Simulation summary

formula & space group & functional & result \\
\hline
Cs2CaThTe4 & P2/m & r²SCAN+rVV10 & magnitude of the Th quadrupole coupling constant 1007 MHz; position of the highest-frequency peak in the thorium NQR spectrum 285 MHz \\
Ru2In2Ga & P4/mbm & r2SCAN & magnitude of the In quadrupole coupling constant 291 MHz; position of the highest-frequency peak in the indium NQR spectrum 44.4 MHz; EFG tensor eigenvalue V$_{zz}$ for Ga 18.1 ×10²¹ V/m²; quadrupole asymmetry parameter for gallium 0.00; magnitude of the Ga quadrupole coupling constant 74.7 MHz; position of the highest-frequency peak in the gallium NQR spectrum 37.3 MHz \\
CaIrB & Cmce, orthorhombic & r2SCAN & magnitude of the B quadrupole coupling constant 2.00 MHz; position of the highest-frequency peak in the boron NQR spectrum 1.14 MHz \\
C16H14Br2N2O2 & P21/c & r²SCAN+rVV10 & magnitude of the N quadrupole coupling constant 3.61 MHz; position of the highest-frequency peak in the nitrogen NQR spectrum 3.02 MHz; EFG tensor eigenvalue V$_{zz}$ for Br 73.8 ×10²¹ V/m²; quadrupole asymmetry parameter for bromine 0.11; magnitude of the Br quadrupole coupling constant 551 MHz; position of the highest-frequency peak in the bromine NQR spectrum 276 MHz \\
Nb$_{2}$VW$_{8}$ & C2/m, monoclinic & r2SCAN & magnitude of the V quadrupole coupling constant 0.596 MHz; position of the highest-frequency peak in the vanadium NQR spectrum 0.128 MHz \\
V$_{6}$AlSn & Pm$\bar{3}$, cubic & r2SCAN & magnitude of the Al quadrupole coupling constant 1.65 MHz; position of the highest-frequency peak in the aluminum NQR spectrum 0.494 MHz; EFG tensor eigenvalue V$_{zz}$ for Sn 1.12 ×10²¹ V/m²; quadrupole asymmetry parameter for tin 0.00 \\
Pd$_{14}$ZnBi & P4/mmm, tetragonal & r2SCAN & magnitude of the Bi quadrupole coupling constant 67.3 MHz; position of the highest-frequency peak in the bismuth NQR spectrum 11.2 MHz \\
NbVMo$_{6}$ & Amm2, orthorhombic & r2SCAN & magnitude of the V quadrupole coupling constant 0.342 MHz; position of the highest-frequency peak in the vanadium NQR spectrum 0.072 MHz \\
MnIrGa & Pnma, orthorhombic & r2SCAN & magnitude of the Ga quadrupole coupling constant 19.9 MHz; position of the highest-frequency peak in the gallium NQR spectrum 9.97 MHz \\
KNaLaNbO$_{5}$ & P4/nmm, tetragonal & r2SCAN & magnitude of the Na quadrupole coupling constant 1.61 MHz; position of the highest-frequency peak in the sodium NQR spectrum 0.807 MHz; EFG tensor eigenvalue V$_{zz}$ for La 0.87 ×10²¹ V/m²; quadrupole asymmetry parameter for lanthanum 0.00; magnitude of the La quadrupole coupling constant 4.32 MHz; position of the highest-frequency peak in the lanthanum NQR spectrum 0.925 MHz \\
Co2Nb2O7 & C2/m & r²SCAN+U & magnitude of the Nb quadrupole coupling constant 29.1 MHz; position of the highest-frequency peak in the niobium NQR spectrum 4.75 MHz \\
Au6Ga2Al & C2/m & r2SCAN & magnitude of the Al quadrupole coupling constant 4.01 MHz; position of the highest-frequency peak in the aluminum NQR spectrum 1.13 MHz \\
Ta$_{2}$GaSb$_{3}$ & P$\bar{4}$m2, tetragonal & r2SCAN & magnitude of the Ga quadrupole coupling constant 41.0 MHz; position of the highest-frequency peak in the gallium NQR spectrum 20.5 MHz \\
NZP-type RbZr$_{2}$(AsO$_{4}$)$_{3}$ & - & r2SCAN & magnitude of the Zr quadrupole coupling constant 7.48 MHz; position of the highest-frequency peak in the zirconium NQR spectrum 2.25 MHz; EFG tensor eigenvalue V$_{zz}$ for As -0.84 ×10²¹ V/m²; quadrupole asymmetry parameter for arsenic 0.16; magnitude of the As quadrupole coupling constant 6.34 MHz; position of the highest-frequency peak in the arsenic NQR spectrum 3.18 MHz \\
CaLaTe$_{2}$ & R$\bar{3}$m, rhombohedral & r²SCAN+rVV10 & magnitude of the La quadrupole coupling constant 4.40 MHz; position of the highest-frequency peak in the lanthanum NQR spectrum 0.943 MHz; EFG tensor eigenvalue V$_{zz}$ for Te 0.42 ×10²¹ V/m²; quadrupole asymmetry parameter for tellurium 0.00 \\
Li$_{2}$CaTa$_{2}$O$_{7}$ & I4/mmm, tetragonal & r2SCAN & magnitude of the Ca quadrupole coupling constant 0.119 MHz; position of the highest-frequency peak in the calcium NQR spectrum 0.025 MHz; EFG tensor eigenvalue V$_{zz}$ for Ta -13.6 ×10²¹ V/m²; quadrupole asymmetry parameter for tantalum 0.00; magnitude of the Ta quadrupole coupling constant 1039 MHz; position of the highest-frequency peak in the tantalum NQR spectrum 223 MHz \\
Cs2ZnBiH & P21/m & r²SCAN+rVV10 & magnitude of the Bi quadrupole coupling constant 289 MHz; position of the highest-frequency peak in the bismuth NQR spectrum 46.9 MHz; EFG tensor eigenvalue V$_{zz}$ for H 0.59 ×10²¹ V/m²; quadrupole asymmetry parameter for hydrogen 0.09; magnitude of the H quadrupole coupling constant 0.041 MHz; position of the highest-frequency peak in the hydrogen NQR spectrum 0.032 MHz \\
Cs$_{2}$CrH$_{5}$ & P4/mmm, tetragonal & r2SCAN & magnitude of the Cr quadrupole coupling constant 37.6 MHz; position of the highest-frequency peak in the chromium NQR spectrum 18.8 MHz \\
Sc2SbSe & Pmmn & r2SCAN & magnitude of the Sb quadrupole coupling constant 23.2 MHz; position of the highest-frequency peak in the antimony NQR spectrum 6.60 MHz; EFG tensor eigenvalue V$_{zz}$ for Se -2.97 ×10²¹ V/m²; quadrupole asymmetry parameter for selenium 0.67 \\
beta-gallium(II) sulfide & P6$_{3}$/mmc, hexagonal & r²SCAN+rVV10 & magnitude of the S quadrupole coupling constant 9.60 MHz; position of the highest-frequency peak in the sulfur NQR spectrum 4.80 MHz \\
Cs2ZrSe3 & Cmcm & r²SCAN+rVV10 & magnitude of the Zr quadrupole coupling constant 14.9 MHz; position of the highest-frequency peak in the zirconium NQR spectrum 4.04 MHz \\
RbHgICl$_{2}$ & Pmmn, orthorhombic & r²SCAN+rVV10 & magnitude of the I quadrupole coupling constant 1237 MHz; position of the highest-frequency peak in the iodine NQR spectrum 371 MHz; EFG tensor eigenvalue V$_{zz}$ for Cl 12.8 ×10²¹ V/m²; quadrupole asymmetry parameter for chlorine 0.07; magnitude of the Cl quadrupole coupling constant 25.2 MHz; position of the highest-frequency peak in the chlorine NQR spectrum 12.6 MHz \\
Pd8As2S & C2/m & r2SCAN & magnitude of the S quadrupole coupling constant 4.37 MHz; position of the highest-frequency peak in the sulfur NQR spectrum 2.28 MHz \\
SrGdAuTe$_{2}$Se & Cmcm, orthorhombic & r²SCAN+rVV10 & magnitude of the Gd quadrupole coupling constant 131 MHz; position of the highest-frequency peak in the gadolinium NQR spectrum 67.6 MHz; EFG tensor eigenvalue V$_{zz}$ for Te 26.3 ×10²¹ V/m²; quadrupole asymmetry parameter for tellurium 0.01; EFG tensor eigenvalue V$_{zz}$ for Se -14.0 ×10²¹ V/m²; quadrupole asymmetry parameter for selenium 0.82 \\